DFT results

Crystal, Space group, Functional, Remark, Net magnetic moment [μB per atom]
LiGaTiO4, Imma, r2SCAN, -, 0.00
Sr2In5Al, P4/mmm, r2SCAN, -, 0.00
K2NaCrF6, Fm-3m, r2SCAN+U, the magnetic order is undecided, 0.30
Na2CdSe2, Ibam, r2SCAN+rVV10, -, 0.00
CsBa2SnS4Cl, I4/mcm, r2SCAN+rVV10, -, 0.00
K2TeO3, P-3, r2SCAN, -, 0.00
alpha-SrCN2, Pnma, r2SCAN, -, 0.00
Y3NiIn3Ga2, P-62m, r2SCAN, -, 0.00
SnS, Cmc21, r2SCAN+rVV10, -, 0.00
V4WRu3, Im-3m, r2SCAN+rVV10, -, 0.16
La2IrGe2, C2/m, r2SCAN, -, 0.00
NaLi2PS4, Pna21, r2SCAN, -, 0.00
LiRaCl3, Pm-3m, r2SCAN, -, 0.00
LiLa2FeO6, R-3, r2SCAN, -, 0.00
CsSnCl3, R-3c, r2SCAN+rVV10, -, 0.00
La2ScBi3Te2, I4/mmm, r2SCAN, -, 0.00